First-principles data

Ga vacancy near the Al$_{2}$O$_{3}$/GaN(0001) interface, 0.8 Å into the GaN from interface 1, the Ga face, (0001), of GaN against Al2O3
functional: HISS
remark: one site in one model; a metastable level in HSE06; the defect moves or rebonds away from this site; includes a wider rearrangement of the stack; a broken-symmetry spin state; the same calculation in HSE06 missed its lab check
transition level above valence band of GaN (+1/0): 2.08 eV

InGaZnO$_{4}$ (amorphous, surface OH: 6.9 nm⁻²), band of the Si-H stretch of SiH2 bonded to two O (the higher in wavenumber of 2 such; one mode per cell) at the reacting site after the step O-H* + O-SiH2(NHtBu)* → (O)2SiH2* + tBuNH2 (earlier: SiH2(NHtBu)2 binds at O-H and loses NHtBu as tBuNH2), 1.2 nm² cell
functional: r2SCAN+rVV10
remark: one small patch, and a learned potential made the glass; the product may have lower forms
mean length of the stretching bonds: 1.483 Å
Cartesian force constant between the bond's two atoms (along the bond): 16.4 eV/Å²

amorphous In-Ga oxide (In:Ga = 1:5), O atom (bonded to 3 Ga; 2.79 Å from the defect) at an O vacancy holding two H (charge +2; as one H on metal and a hydroxyl; the missing O was bonded to 3 Ga; nearest metals Ga at 1.9 Å, Ga at 2.2 Å, Ga at 2.3 Å, In at 3.5 Å and Ga at 3.7 Å)
functional: LAK on r2SCAN geometries
remark: such values missed their lab check; a learned potential made the glass
quadrupole coupling C_Q of ¹⁷O: 4.50 MHz

Zr(CH$_{2}$)(CH$_{3}$) on aluminum-terminated D0₂₃-structured ZrAl$_{3}$(110)
functional: RPBE//rev-vdW-DF2
remark: the same calculation in rev-vdW-DF2 missed its lab check
formation energy (against Zr(s), CH4(g) and H2(g)): 1.22 eV

interstitial C near the interface of SiO2 on Si3N4, 1.3 Å into the amorphous SiO2 from interface 2, bonded to 1 N + 1 O + 1 Si at charge +2, bonded to 1 O + 2 Si at charge -2
functional: DFT-HSE06
remark: one site in one model; a metastable level; its depth differs with its charge; this method missed its lab check
transition level above valence band of amorphous Si3N4 (+2/+1): 0.51 eV
transition level below conduction band of amorphous Si3N4 (+2/+1): 3.94 eV
transition level above valence band of amorphous SiO2 (+2/+1): 2.84 eV
transition level below conduction band of amorphous SiO2 (+2/+1): 4.63 eV

a-Ga-Zn-O (cation ratio Ga:Zn = 1:1), O atom (bonded to 2 Ga and 1 Zn; 2.79 Å from the defect) (the lower in shift of 2 such) at an O vacancy with one H 3.9 Å away (charge -1; as H on metal; the missing O was bonded to 3 Ga; the metals nearest to the vacant site are Ga at 1.3 Å, Ga at 1.5 Å, Zn at 1.8 Å, Zn at 3.2 Å and Zn at 3.3 Å)
functional: DFT-r2SCAN
remark: not checked against measurements; a learned potential made the glass; metals trap two of the electrons; without the cell's charged background, about 0.2 eV higher per unit of positive charge; with the core hole its sign may differ
initial-state O 1s binding-energy shift (relative to its element's mean in the defect-free film): -0.25 eV
initial-state O 1s binding-energy shift (relative to the same atom without the defect): -0.19 eV

diamond-cubic Ge (space group Fd$\bar{3}$m), indium–nitrogen defect pair (In$_{Ge}$–N$_{Ge}$), in its lowest form at each charge
functional: DFT-r2SCAN
transition level above valence band (0/-1): 0.29 eV
pressure coefficient of the transition level's height above the valence band (0/-1): 26 meV/GPa
pressure coefficient of the transition level's depth below the conduction band (0/-1): 20 meV/GPa

bare monoclinic HfO2(001), surface Hf atom (bonded to 6 O; 0.8 Å below the adsorbate-free surface's top heavy atom) beside intact adsorbed RuCp2, coverage 0.95 per nm²
functional: r2SCAN+rVV10
remark: the surface is metastable, as it has a lower form; a bond of the surface opens
shortest bond length Hf-O: 2.01 Å
longest bond length Hf-O: 2.28 Å

Si-I, bismuth–bismuth defect pair (Bi$_{Si}$–Bi$_{Si}$), net spin 0 μB at charge +2 and 1 μB at charge +1
functional: HISS
remark: one charge is never the lowest (negative U); the pair isn't bound at some charges; this method missed its lab check
transition level above valence band (+2/+1): 1.08 eV
transition level below conduction band (+2/+1): 0.34 eV

pristine Ru(0001), band of the symmetric C-H stretch of CH3 bonded to C (2 modes per cell) at the reacting site after the step ZnEt* → Zn* + Et* (earlier: ZnEt2 dissociates at its bond to Et), 1.0 nm² cell
functional: r2SCAN+rVV10
remark: not checked against measurements; the product may have lower forms
infrared intensity (per cell, field normal to the surface): 38 km/mol

amorphous oxide with a metal composition of In:Ga:Zn = 2:3:1, O atom (bonded to 2 Ga and 1 Zn; 3.14 Å from the defect) at an O vacancy (charge +2; the missing O was bonded to 2 In and 2 Ga; nearest metals Ga at 2.4 Å, In at 2.5 Å, Ga at 2.6 Å, In at 2.9 Å and In at 3.6 Å)
functional: HSE06 on r2SCAN geometries
remark: such values missed their lab check; a learned potential made the glass
quadrupole coupling C_Q of ¹⁷O: 7.22 MHz

wurtzite ZnO(10$\bar{1}$0) fluorinated to 11.9 F/nm², surface O atom (bonded to 4 Zn; 1.7 Å below the adsorbate-free surface's top heavy atom) beside reacted hexafluoroacetylacetone (enol) (split into C5HF6O2 (on Zn) and H (on O)), coverage 0.75 per nm²
functional: r2SCAN+rVV10
remark: the surface is metastable, as it has a lower form; other products may be lower
shortest bond length O-Zn: 1.88 Å
longest bond length O-Zn: 2.12 Å

beta-Ga$_{2}$O$_{3}$ (space group C2/m), iron–germanium defect pair (Fe$_{Ga}$–Ge$_{Ga}$), charge 0, spin 2, on the Ga site with 4 O at a mean 1.84 Å and the Ga site with 6 O at a mean 2.00 Å, about C1 symmetry, nucleus: O with 3 Ga at 1.85 to 2.06 Å and 1 Fe at 2.09 Å, 2.09 Å from the atom with the most spin, mean of 2 alike
functional: DD-PBE0 on HSE06 geometries
remark: the sign means little, as η is near 1
quadrupole coupling eQVzz/h of ¹⁷O: 3.28 MHz

Mo((CH3)3CN)(N(CH3)2)2 adsorbed on Mo/Si-terminated tetragonal MoSi2(110)
functional: rev-vdW-DF2
remark: this method missed its lab check
formation energy (against Mo(s), CH4(g), NH3(g) and H2(g)): 4.24 eV

a-SiO$_{2}$ (1.4 free OH nm⁻²), etch step (*O)3SiF + H2O(g) → (*O)2SiF(OH) + *OH (H2O breaking the Si-O back bond), at the Si that starts bonded to F at 1.58, O at 1.63, O at 1.63 and O at 1.65 Å, whose 1.65 Å bond breaks, 1.45 nm² cell
functional: r2SCAN+rVV10
remark: this method missed its lab check on barriers; a higher saddle may lie on the way; one patch of a glass that a learned potential made; one site of one small amorphous model; the barrier may be largely the molecule's release from another site; the surface is metastable, as it has a lower form
activation barrier (from the adsorbed state): 1.36 eV
transition-state energy (relative to the separated reactants): 0.41 eV
reverse barrier: 2.29 eV

the reaction Ti(N(CH3)2)4* → Ti(CH3NCH2)(N(CH3)2)3* + H* on Si-terminated C54-TiSi2(111) precovered with 8.8 Cl per nm², 1.82 nm² cell
functional: RPBE//rev-vdW-DF2
remark: the layer has a lower arrangement that the search missed; the surface itself rearranges; the layer rearranges into a higher form than its reference, and a lower one may exist; may include a further rebuilding of the surface; the clean surface was searched harder than the layer; it binds differently on the clean surface
energy of the transition state less that on the clean surface, both relative to the gas: 1.78 eV

bare Ir(111), ordered monolayer of the carboxylic acid C12H25NO2 (R-COOH → RCOO* + ½ H2, R = 11-aminoundecyl), 5.24 molecules per nm², 1 per cell
functional: rev-vdW-DF2
remark: not checked against measurements
work function of the uncoated surface: 5.79 eV

third transition state in the aqueous cleavage of the Si-N bond of Si(CH2SiH3)(OH)2-NHSiH3 (a cluster model of SiCN) by HO2⁻ (keeping its O-O bond), 3 further explicit waters, etchant at 1 mol/L, associative path; at this point: Si-N breaks and H transfer
functional: B3LYP-D4/C-PCM
Si-N distance (bond to the leaving group): 2.127 Å
magnitude of the imaginary frequency: 562 cm-1

reaction Co(tmeda)Cl2* → Co(CH3N(CH2)CH2CH2N(CH3)CH3)Cl2* + H* on Si-terminated CoSi2(111) precovered with 8.1 H per nm², 1.49 nm² cell, tmeda: tetramethylethylenediamine
functional: RPBE//rev-vdW-DF2
remark: the layer has a lower arrangement that the search missed; the barrier may be far too high, as the path may not begin at the reactant's lowest pose; the clean surface was searched harder than the layer; the clean surface's value is doubtful
energy of the transition state less that on the clean surface, both relative to the gas: 1.15 eV

CaMgSi$_{2}$O$_{6}$ with an amorphous structure, reaction Mg-O + NH3 → Mg-NH2 + H-O of one molecule with one Mg-O bond, at one 1.99 Å bond picked as typical, with the attacked Mg bonded to 5 O, and the leaving O to 1 Si, 1 Mg and 1 Ca at angles of 101° and 114° to the bond
functional: r2SCAN+rVV10
remark: a learned potential made the glass; other bonds change too; the product is barely a minimum
zero-point correction to the transition-state energy (relative to the free gas and the empty glass): 0.03 eV
zero-point correction to the reaction energy (from the free gas and the empty glass): 0.08 eV

NaCl-type Al$_{0.75}$Sc$_{0.25}$N with beryllium substituting for 8.33% of the cations and oxygen for 8.33% of the anions, stress-free, one quasi-random Al32Sc12Be4N44O4 cell
functional: DFT-r2SCAN
remark: not checked against measurements
lattice constant a: 4.172 Å

a-In-Ga-O (cation ratio In:Ga = 1:2), Ga atom (bonded to 4 O; 3.26 Å from the defect) at an O vacancy with two H 3.5 and 4.1 Å away (charge 0; as two H on metals; the missing O was bonded to 1 In and 2 Ga; the metals nearest to the vacant site are Ga at 2.0 Å, In at 2.0 Å, Ga at 2.3 Å, In at 3.0 Å and In at 3.5 Å)
functional: HSE06 on r2SCAN geometries
remark: such values missed their lab check; a learned potential made the glass
quadrupole coupling C_Q of ⁷¹Ga: -11.6 MHz

SiC (space group F$\bar{4}$3m), P_C substitutional defect in the C core of a pure-edge Lomer dislocation, Burgers vector 1/2⟨110⟩, line along ⟨110⟩, glide plane (001), core structure: 5/7 ring, one defect per 12.3 Å of line
functional: DFT-r2SCAN
remark: the crystal between the cell's cores is strongly sheared
distance from P to its nearest atom (in the bulk, charge +1): 2.15 Å
Löwdin charge of P (in the bulk, charge +1): -0.09 e

CH$_{3}$C(CH$_{2}$)CH$_{3}$/θ-CuAl$_{2}$(001) (Al termination, N precoverage 8.2 nm⁻²), 1.46 nm² cell
functional: rev-vdW-DF2
remark: the surface itself rearranges; the layer rearranges into a higher form than its reference, and a lower one may exist; the layer has a lower arrangement that the search missed; the search may have missed a lower arrangement of the layer; may include a further rebuilding of the surface
net Bader charge on the adsorbate: -1.41 e
work function change on adsorption: -0.14 eV
highest harmonic wavenumber of the adsorbate: 2972 cm-1

polar orthorhombic (Pca21) ZrO$_{2}$ with La on 6.25% of the cation sites and F on 3.12% of the anion sites, stress-free, one quasi-random Zr30La2O62F2 cell, uniform polarization reversal through the tetragonal structure
functional: r2SCAN+rVV10
volume per cation site (at the transition state): 34.79 Å³
calculated band gap (at the transition state): 4.56 eV

MgZn$_{7}$Se$_{8}$ (space group F$\bar{4}$3m), phosphorus in an interstitial position, an ordered alloy
functional: DD-RSH-CAM
remark: a lower state may be missing; a charge may not be stable; this method missed its lab check
transition level above valence band (+1/0): 1.79 eV
transition level below conduction band (+1/0): 1.41 eV
transition level above valence band (0/-1): 2.02 eV
transition level below conduction band (0/-1): 1.18 eV

ferroelectric o-phase (Pca21) HfO$_{2}$ (111) layer between two grounded Ru (0001) contacts, 6 cation planes thick, hcp Ru strained to fit the film, abrupt single-domain model, polarization counted from cubic fluorite, with 1/2 F added for each outermost cation at its top interface, polarized away from the top interface
functional: TASK on r2SCAN+rVV10 geometries
remark: the same calculation in HSE06 missed its lab check
electron barrier (interface that the polarization points away from): 3.11 eV
electron barrier (interface that the polarization points toward): 2.88 eV
hole barrier (interface that the polarization points away from): 2.70 eV
hole barrier (interface that the polarization points toward): 2.93 eV

Si at the Σ27 (115)[1-10] symmetric tilt grain boundary in fcc Cu, substituting for Cu, 1.0 solute atoms per nm²
functional: LAK + Landauer transport
remark: the same calculation in r2SCAN missed its lab check on pure metals' clean boundaries; may depend on the cell's size; may not be converged; the boundary changed form in its last relaxation
specific resistance added to the clean boundary's: 0.047 fΩ m²
specific resistance: 0.171 fΩ m²
mean electron reflection probability: 16.2 %
Landauer conductance per area: 0.9443 ×10¹⁵ S/m²

dissociation of adsorbed N(CH$_{3}$)$_{3}$ into adsorbed CH$_{3}$N(CH$_{2}$)CH$_{3}$ and H on the Al/Ru-terminated RuAl(110) surface
functional: r2SCAN+rVV10//rev-vdW-DF2
remark: not checked against measurements; the slab's lower magnetic state isn't used
reaction energy (each species adsorbed separately): -0.40 eV

amorphous In-Ga-Zn oxide (In:Ga:Zn = 1:2:1), Zn atom (bonded to 4 O at 1.94 to 2.08 Å) (the lower in coupling of 2 such), defect-free, quenched sample 7
functional: LAK on r2SCAN geometries
remark: such values missed their lab check; a learned potential made the glass
quadrupole coupling C_Q of ⁶⁷Zn: 15.2 MHz

a free-standing (111) film of 6 cation layers cut from polar orthorhombic (Pca21) Hf0.5Zr0.5O2, polar axis c, Hf and Zr in alternate planes, with 1 × (OH⁻ added on the positive face and H⁺ added on the negative face), doped with 1 Ge for Hf per 45 Å² cell, dopants in the outermost cation layer at the polarization's negative face
functional: one-shot HSE06 on r2SCAN+rVV10 orbitals and geometries
remark: not checked against measurements; includes a lasting rearrangement of the host; sensitive to the arrangement of H; the k-mesh can miss a band edge
ionisation energy (polarization's positive face): 7.35 eV
ionisation energy (polarization's negative face): 6.75 eV
electron affinity (polarization's positive face): 2.50 eV
electron affinity (polarization's negative face): 1.91 eV
calculated band gap (counting any surface states): 4.84 eV

isolated In adatom at the A-type step (square microfacet) of Au(111)
functional: transition-state theory on PBEsol with r2SCAN+rVV10's prefactor
remark: the same calculation in r2SCAN+rVV10 missed its lab check on barriers; the prefactor is assumed, and may be tenfold off; only a scale, as the barrier is under 3 kT
rate per path of descending the step by exchange (400 °C): 8.2e+10 s⁻¹